DFT results

We ran r2SCAN+SOC on electron carriers in cubic Ba$_{3}$SiO$_{5}$ [P$\bar{4}$3m] and found that its thermopower S with 1e+18 carriers/cm³ at 600 K is -476 uV/K, its thermopower S with 1e+19 carriers/cm³ at 600 K is -281 uV/K and its thermopower S with 1e+20 carriers/cm³ at 600 K is -110 uV/K. When orthorhombic RhMg$_{2}$Ca [Pnma] is calculated with DFT (r2SCAN), the root mean square displacement (RMSD) of Rh along the crystallographic a axis at 298 K is 0.095 Å, the RMS atomic displacement (Rh, b axis, 298 K) is 0.102 Å and the u$_{rms}$ of Rh along c at 298 K is 0.108 Å. We ran r2SCAN+SOC on holes in stannite-type CdCu$_{2}$GeTe$_{4}$ (remark: The undoped crystal's own electrons and holes change the coefficient by 10 μV/K or more up to 10¹⁹ per cm³ at 300 K, up to 10²⁰ at 600 K and up to 10²⁰ at 900 K, and the second set's often at heavier doping and lower temperature too. Those values, of which some even have their sign reversed, hang on the gap, and on giving electrons and holes the same relaxation time. r2SCAN usually makes a gap too narrow. HSE06 gives these bands a gap of 0.48 eV) and found that its thermopower S with 1e+18 carriers/cm³ at 600 K is -37 uV/K, its thermopower S with 1e+19 carriers/cm³ at 600 K is 4 uV/K, its thermopower S with 1e+20 carriers/cm³ at 600 K is 136 uV/K and its thermopower S with 1e+21 carriers/cm³ at 600 K is 65 uV/K. When ZrGe2 [Cmcm] (at 300 K) is calculated with DFT (r2SCAN), the median v$_{g}$ of heat-carrying phonons along the direction of lowest κ is 2.1 km/s and the median lifetime of the phonons responsible for heat conduction along the hardest heat-flow direction is 16 ps. We ran DFT (r2SCAN) on tetragonal GaZn$_{2}$AgSe$_{4}$ [I$\bar{4}$2m] (remark: signs depend on the cell's orientation) and found that its SHG tensor component d$_{14}$ is -34.6 pm/V. When electron carriers in orthorhombic CuK$_{2}$P [Cmcm] is calculated with HSE06+SOC, the peak thermoelectric power factor per relaxation time at room temperature for a thermopower magnitude of 100 μV/K or more is 3.5 ×10¹⁰ W/(m K² s), the peak thermoelectric power factor per relaxation time at 600 K for a thermopower magnitude of 100 μV/K or more is 9.6 ×10¹⁰ W/(m K² s) and the peak thermoelectric power factor per relaxation time at 900 K for a thermopower magnitude of 100 μV/K or more is 29 ×10¹⁰ W/(m K² s). We ran r2SCAN+SOC on electron carriers in monoclinic Au$_{2}$Tl$_{2}$P$_{2}$Se$_{6}$ [C2/m] (remark: The undoped crystal's own electrons and holes change the coefficient by 10 μV/K or more up to 10¹⁸ per cm³ at 900 K, and the second set's often at heavier doping and lower temperature too. Those values hang on the gap, and on giving electrons and holes the same relaxation time. r2SCAN usually makes a gap too narrow. HSE06 gives these bands a gap of 1.55 eV) and found that its thermopower S with 1e+18 carriers/cm³ at 600 K is -540 uV/K, its thermopower S with 1e+19 carriers/cm³ at 600 K is -346 uV/K, its thermopower S with 1e+20 carriers/cm³ at 600 K is -177 uV/K and its thermopower S with 1e+21 carriers/cm³ at 600 K is -59 uV/K. We ran DFT (r2SCAN) on tetragonal GaAg$_{2}$BS$_{4}$ [I$\bar{4}$] and found that its Frohlich parameter (hole) is 0.85 and its Fröhlich coupling constant α$_{e}$ is 0.41.